Calculated properties

A neutral W vacancy in W2MoSi6 (C2/m) (27-atom cell, from the pure elements) was studied in DFT-LDA (remark: doubtful: it includes the strain energy of another functional's geometry), where its defect formation enthalpy ΔHf equals 3.55 eV. The (001) surface of beta-tin Si (I41/amd) (4.6 Å film) was studied in SCC-DFTB (tight binding) (remark: doubtful), where its surface energy σ equals 0.79 J m⁻². In the lab, Si (Fd-3m) shows a surface energy of 1.24 J/m². Within PBE+D3, the (112̄0) surface plane of ordered AlP₀.₅As₀.₅ (P3m1, #156) (9.9 Å film) (remark: doubtful: it includes the strain energy of another functional's geometry) is found to have a surface energy σ of 0.92 J m⁻². strontium ruthenium lead oxide (Sr₂RuPbO₆) (C2/m, #12) was studied in MACE-MPA-0 (machine-learned potential), where its formation enthalpy equals -1.86 eV/atom. A neutral vacancy on the titanium sublattice in titanium tantalum silicide (TiTaSi₄) (Amm2, #38) (30-atom cell, from the pure elements) was studied in r²SCAN, where its defect formation enthalpy ΔHf equals 2.03 eV. Within r²SCAN, the (112̄0) surface plane of ordered In₀.₆Ga₀.₄As₀.₆Sb₀.₄ (R3m, #160) (4.3 Å film) is found to have a surface energy σ of 0.40 J m⁻². A thin (110)-oriented layer of Fe (about 11 Å thick) was studied in r²SCAN (remark: doubtful), where its DOS within ~0.2 eV of EF equals 1.677 states/eV per atom. Within GGA-PBEsol, GeNiPdSi (P2₁, #4) is found to have a formation enthalpy of -0.38 eV/atom. Within r²SCAN, a chlorine atom occupying an oxygen lattice site (site 4 of 4) in ordered Mg₀.₈₇₅Zn₀.₁₂₅O (P2/m, #10) (12.5% Cl) is found to have a unit-cell edge length a of 5.344 angstrom, a lattice parameter b of 3.009 angstrom, a c-axis lattice parameter of 11.13 angstrom, a mean dopant-site bond length (CN = 6) of 2.680 angstrom and an atomic volume change ΔΩ/Ω0 of 19.20 %. The (010) surface plane of magnesium zinc oxide (Mg₂ZnO₃) (C2/m, #12) (4.5 Å film) was studied in GGA-PBE, where its avg. NN distance rNN equals 2.034 angstrom, its film thickness measured between the outermost atomic centers equals 2.905 angstrom and its shortest interatomic distance equals 2.009 angstrom. Li2Co3NbO8 (R-3m) was studied in HSE, where its calculated largest spacing between adjacent energy levels near the Fermi level equals 3.639 eV and its calculated energy gap between occupied and unoccupied states equals 3.639 eV. In₃P₂Sb (P3m1, #156) was studied in PBE+D4, where its calculated energy gap between occupied and unoccupied states equals 0.000 eV. Within DFT-LDA, the (101̄0) surface plane of Mg-Au compound Mg₅Au (R32, #155) (9.3 Å film) (remark: doubtful) is found to have a DOS within ~0.2 eV of EF of 0.394 states/eV per atom. Within r2SCAN+D3(BJ), the (100) surface plane of AlAs₂Ga₂Sb (I4̄m2, #119) (8.2 Å film) (remark: doubtful: it includes the strain energy of another functional's geometry) is found to have a surface energy σ of 0.81 J m⁻². Within PET-OMat-S (machine-learned potential), As substituting for Se in Sc2CuS3Se (P-6m2) (1 in 4) (remark: doubtful: it includes the strain energy of another functional's geometry) is found to have a substitutional energy of 1.59 eV. The (101̄1) surface plane of GeSb₂Se₄ (R3̄m, #166) (3.5 Å film) was studied in GGA-PBE, where its surface energy σ equals 0.23 J m⁻². A molybdenum atom occupying a tungsten lattice site in thorium tungsten boride (ThWB₄) (Cmmm, #65) (1 in 4) was studied in r²SCAN, where its DOS within ~0.4 eV of EF equals 0.310 states/eV per atom. Within DFT-LDA, BrClTi (P4/nmm, #129) (remark: without LO-TO splitting) is found to have a maximum zone-center phonon frequency (no LO-TO splitting) of 249 cm⁻¹. The (010) surface plane of silver oxide (Ag₃O₄) (P2₁/c, #14) (13.8 Å film) was studied in GGA-PBEsol, where its surface energy σ equals 1.06 J m⁻². Within HSE06@PBE, the (112̄0) surface plane of ordered MgS₀.₅Se₀.₅ (R3̄m, #166) (3.8 Å film) is found to have a calculated Eg (direct) of 2.829 eV. The (11-20) surface of MgSiO3 (R3c) (9.7 Å film) was studied in r2SCAN+rVV10, where its ionization potential (IP) equals 6.78 eV. ordered Ba₀.₅Sr₀.₅Hf₀.₅Zr₀.₅O₃ (P4/mmm, #123) was studied in WC, where its calculated largest spacing between adjacent energy levels near the Fermi level equals 3.311 eV and its calculated energy gap between occupied and unoccupied states equals 3.311 eV. The (100) surface plane of sodium lithium cobalt oxide (Na₂LiCo₃O₆) (C2/m, #12) (12.6 Å film) was studied in GGA-PBE, where its avg. NN distance rNN equals 1.981 angstrom, its film thickness measured between the outermost atomic centers equals 10.95 angstrom and its shortest interatomic distance equals 1.844 angstrom. Within GGA-PBEsol, an atomically thin sheet of ordered AlTa₀.₂₅Nb₀.₇₅Te₄ is found to have an avg. NN distance rNN of 2.759 angstrom, a vertical distance between the top and bottom atoms of 3.531 angstrom, a unit-cell edge length a of 13.74 angstrom, a lattice parameter b of 14.27 angstrom, a Nb–neighbour distance averaged over the 6 closest atoms of 2.784 angstrom and a Ta–neighbour distance averaged over the 6 closest atoms of 2.777 angstrom. Within GFN1-xTB (tight binding), CGe₃Si₄ (P4̄3m, #215) is found to have an aggregate compressional wave velocity VP of 6.648 km/s, an isotropic aggregate VS of 3.560 km/s and a Debye temperature derived from elastic moduli of 439.9 K. The (112̄0) surface plane of ordered PbS₀.₅Te₀.₅ (R3̄m, #166) (4.4 Å film) was studied in HSE, where its EA equals 3.09 eV. The (112̄0) surface plane of ordered InP₀.₅Sb₀.₅ (R3̄m, #166) (8.0 Å film) was studied in GGA-PBE, where its calculated bandgap equals 0.00 eV. A neutral vacancy on the antimony sublattice in As₂Ga₃Sb (P3m1, #156) (24-atom cell) was studied in HSE (remark: doubtful: the step to a band edge, which was taken from another method's bands, may not hold here), where its calculated energy gap between occupied and unoccupied states equals 0.000 eV. Within GGA-PBE, barium calcium platinum oxide (BaCaPt₃O₈) (R3m, #160) is found to have a K0 of 108 GPa. Within GGA-PBEsol, the (010) surface plane of beta-Ga₂Se₃ (Cc, #9) (11.7 Å film) is found to have a calculated bandgap of 1.27 eV. Experimentally, bulk Ga2Se3 (β, Cc) has a band gap of 2.04 eV (77 K, indirect, electroabsorption). A neutral tantalum-on-niobium antisite in ordered LiTa₀.₅Nb₀.₅O₃ (R3, #146) (40-atom cell) was studied in RPBE, where its calculated largest spacing between adjacent energy levels near the Fermi level equals 3.550 eV and its calculated energy gap between occupied and unoccupied states equals 3.550 eV. Within GGA-PBE, the (112̄0) surface plane of Al₂AsGaP₂ (P3m1, #156) (3.9 Å film) is found to have an ionization potential (IP) of 5.74 eV.